DFT results

## monoclinic Si₂Ge₂C (Cm)
RPBE results
remark: doubtful
density of states within about 0.2 eV of the Fermi level: 0.070 states/eV per atom